Cu4NaTeSe3 [P-6m2, No. 187], spin-unpolarized by r2SCAN → density 5.67 g/cm³, cohesive energy 3.25 eV/atom, states at Fermi level 0.27 per eV per atom
Cd2GeSiAs4 [I-4, No. 82] by r2SCAN+rVV10 → density 5.34 g/cm³, energy above competing phases 0 meV/atom, cohesive energy 3.13 eV/atom
W2CeBaN6 [Amm2, No. 38] by r2SCAN → density 8.61 g/cm³, energy above competing phases -19 meV/atom, cohesive energy 6.11 eV/atom
SnTaNi2 [Fm-3m, No. 225] by r2SCAN → density 11.99 g/cm³, cohesive energy 5.30 eV/atom, states at Fermi level 0.42 per eV per atom